At the HSE06 ΔSCF on r2SCAN+rVV10 geometries level, a surface Si atom (bonded to 4 O, and to C of the adsorbate; 0.9 Å below the adsorbate-free surface's top heavy atom) beside intact adsorbed CH2 on α-quartz SiO2(0001) with 9.7 geminal silanols per nm² (coverage 0.70 per nm²) (remark: its lab check passed, but had no case like this; at best metastable, as a reacted form is lower) shows an E_B(Si 2p3/2) (adsorbate-free surface E_vac = 0, calibrated to one experimental line) of 108.05 eV and a XPS chemical shift of Si 2p3/2 from the substrate component of -0.68 eV. At the HSE06 on r2SCAN geometries level, a Ga atom (bonded to 5 O; 3.59 Å from the defect) at an O vacancy holding one H (charge +1; as H on metal; the missing O was bonded to 3 Ga; nearest metals Ga at 1.7 Å, Ga at 2.1 Å, Ga at 3.0 Å, Ga at 3.0 Å and Zn at 3.1 Å) in amorphous Ga-Zn oxide (Ga:Zn = 2:1) (remark: such values missed their lab check; a learned potential made the glass) shows a gallium-71 quadrupolar coupling C_Q of 19.3 MHz. According to rev-vdW-DF2, parallel-stacked bilayer GaSe in the AbbA BccB configuration (P = 1 GPa along the layer normal, ABC notation starting at the bottom, uppercase for anion sites) (remark: not checked against measurements; sensitive to the choice of valence shells) has a distance from the top atomic plane of the lower layer to the bottom atomic plane of the upper layer of 3.041 Å. According to harmonic transition-state theory on r2SCAN+rVV10//rev-vdW-DF2, the reaction Ru(CH2CHCH2)2(cod)* → Ru(CH2CHCH2)2* + cod* on Ru(0001) precovered with 7.5 NH per nm² (1.59 nm² cell, cod: 1,5-cyclooctadiene) (remark: the same calculation in rev-vdW-DF2 missed its lab check on clean surfaces' barriers; the layer has a lower arrangement that the search missed; may be too fast, as any rise to the separated fragments isn't counted) has a log10 of the rate constant of the forward reaction in s⁻¹ at 200 °C of -9.5, a log10 of the rate constant of the forward reaction in s⁻¹ at 300 °C of -5.0, a log10 of the rate constant of the forward reaction in s⁻¹ at 400 °C of -1.8 and a base-10 logarithm of the reaction probability per incident gas molecule at 300 °C, if not blocked by the layer of -13.1.